Calculated properties

molybdenum palladium nickel germanide MoPdNi2Ge2 in P4mm by SevenNet-l3i5 (machine-learned potential) => formation energy -0.32 eV atom⁻¹
HgNaSbO4 in I-4 by PBEsol => formation energy -1.04 eV atom⁻¹
Cu-Zn-Al compound CuZnAl4 in I41/amd by PBEsol => formation energy -0.07 eV atom⁻¹
Y-Cu-Al compound YCu3Al2 in Cmmm by LDA (remark: doubtful: it includes the strain energy of another functional's geometry) => formation energy -0.43 eV atom⁻¹
Al2Ga2P3As in P3m1 by LDA => formation energy -0.47 eV atom⁻¹
Ca-Cu compound Ca4Cu in Pm-3m by PBEsol => formation energy 0.02 eV atom⁻¹
potassium strontium antimonide KSrSb in F-43m by MS2 => formation energy -0.75 eV atom⁻¹
Zr-Zn compound ZrZn5 in Cmmm by PBEsol => formation energy -0.18 eV atom⁻¹
Zr2HfSe3Te3 in P3m1 by r2SCAN+D3(BJ) => formation energy -1.30 eV atom⁻¹
lead tin selenide Pb3SnSe4 in C2/m by PET-OMat-S (machine-learned potential) => formation energy -0.53 eV atom⁻¹
V2W2SSe7 in P3m1 by LDA (remark: doubtful: it includes the strain energy of another functional's geometry) => formation energy -0.67 eV atom⁻¹
Mo-Ru-Cu compound MoRu3Cu2 in P4/mmm by PBEsol => formation energy 0.30 eV atom⁻¹
zirconium vanadium nitride Zr3VN4 in Pmm2 by HSE06 (remark: doubtful: it includes the strain energy of another functional's geometry) => formation energy -1.52 eV atom⁻¹
TaW2ReP4 in P-6m2 by PBEsol => formation energy -0.55 eV atom⁻¹
cesium yttrium niobium oxide Cs3YNb2O8 in P-3m1 by SevenNet-l3i5 (machine-learned potential) => formation energy -2.56 eV atom⁻¹
Ru4Ni2AlIn5 in I4/mmm by MACE-MPA-0 (machine-learned potential) => formation energy -0.08 eV atom⁻¹
NbTi2C2N in P3m1 by vdW-DF3-opt2 => formation energy -1.17 eV atom⁻¹
tantalum vanadium germanide TaVGe in I4/mmm by MACE-MPA-0 (machine-learned potential) => formation energy -0.35 eV atom⁻¹
Ca2Hf3O8 in C2/m by r2SCAN+D3(BJ)-ATM (remark: doubtful: it includes the strain energy of another functional's geometry) => formation energy -3.66 eV atom⁻¹
Ca-Au-Ag-Zn compound CaAu2AgZn2 in P-3m1 by PBEsol => formation energy -0.41 eV atom⁻¹
β-AlCuO2 by LDA (remark: doubtful: it includes the strain energy of another functional's geometry) => formation energy -2.10 eV atom⁻¹
Cu2CdGeS3Se in Cm by LDA => formation energy -0.48 eV atom⁻¹
Sr5SeS3Te in Cm by r2SCAN+D4 (remark: doubtful: it includes the strain energy of another functional's geometry) => formation energy -2.36 eV atom⁻¹
titanium tungsten molybdenum carbide Ti2WMoC4 in P2/m by LAK (remark: doubtful: it includes the strain energy of another functional's geometry) => formation energy -0.47 eV atom⁻¹
Ti-Cu-Zn compound Ti3CuZn2 in P4mm by PBEsol => formation energy -0.17 eV atom⁻¹
VW2Si2Ge in Cmmm by r2SCAN => formation energy 0.18 eV atom⁻¹
B19 IrW in Pmma by RPA@r2SCAN => formation energy -0.31 eV atom⁻¹
potassium indium fluoride KIn3F4 in Pm by PET-MAD-S 1.6 (machine-learned potential) => formation energy -2.12 eV atom⁻¹
Pt-Li compound Pt5Li in C2/m by MACE-MPA-0 (machine-learned potential) => formation energy -0.25 eV atom⁻¹
Mg-Ti-Ir compound MgTi2Ir3 in P4/mmm by HSE06 => formation energy -0.94 eV atom⁻¹
Y-Zn-Co compound YZn3Co2 in Cmmm by HSE06 => formation energy -0.23 eV atom⁻¹
Bi4Te4SeS in P2/m by optB86b-vdW => formation energy -0.32 eV atom⁻¹